With Boltzmann equation in r²SCAN, we obtain for MgCu2SiSe4 [#121] a coherence fraction κC/(κP + κC) at room temperature from r2SCAN BTE calculations of 2.47 %, a max-to-min anisotropy ratio of the phonon thermal conductivity at room temperature from r²SCAN BTE calculations of 1.22, a smallest principal value of the lattice thermal conductivity tensor at room temperature from the Boltzmann transport equation with r²SCAN of 4.07 W/m·K, an average frequency-normalised phonon linewidth at room temperature (Boltzmann transport, r2SCAN) of 2.23 % and a mean κ_lat at room temperature obtained by solving the phonon Boltzmann equation with r2SCAN force constants of 4.66 W/m·K.

Calculations on BeMgSi2P4 [#82] with Boltzmann equation in r²SCAN yield a coherence fraction κC/(κP + κC) at room temperature from r2SCAN BTE calculations of 0.25 %, a max-to-min anisotropy ratio of the phonon thermal conductivity at room temperature from r²SCAN BTE calculations of 1.03, a smallest principal value of the lattice thermal conductivity tensor at room temperature from the Boltzmann transport equation with r²SCAN of 35.93 W/m·K, an average frequency-normalised phonon linewidth at room temperature (Boltzmann transport, r2SCAN) of 0.41 % and a mean κ_lat at room temperature obtained by solving the phonon Boltzmann equation with r2SCAN force constants of 36.34 W/m·K.

With r2SCAN, we obtain for Er3Fe5O12 [Ia-3d] an average volume per atom of 11.6 Å^3/atom.

Calculations on zirconium zinc nitride (Zr2ZnN) [#194] with r²SCAN, with independent particles yield a film k at 365 nm of 2.55 and a n (film, λ = 365 nm) of 2.01.

With Boltzmann equation in r²SCAN, we obtain for GaCu2BSe4 [#82] a max-to-min anisotropy ratio of the phonon thermal conductivity at room temperature from r²SCAN BTE calculations of 1.10, a smallest principal value of the lattice thermal conductivity tensor at room temperature from the Boltzmann transport equation with r²SCAN of 5.19 W/m·K, a mode-averaged phonon linewidth normalized by frequency at room temperature with the r2SCAN meta-GGA of 1.9 % and a mean κ_lat at room temperature obtained by solving the phonon Boltzmann equation with r2SCAN force constants of 5.36 W/m·K.

With G0W0@r²SCAN, we obtain for Sr3GeO5 [#108] a calculated G0W0 direct quasiparticle gap of 5.36 eV.

Calculations on Be2PbGeSb4 [I-4] with r2SCAN yield an average volume per atom of 27.3 Å^3/atom.

Calculations on the Th-Pt compound Th3Pt [#63] with r2SCAN yield a density of 12.80 g/cm3, a formation energy ΔEcp relative to the most competing phases of 9 meV atom⁻¹, a cohesive energy (E_coh) of 6.51 eV/atom and an electronic density of states at the Fermi level N(EF) of 1.05 per eV per atom.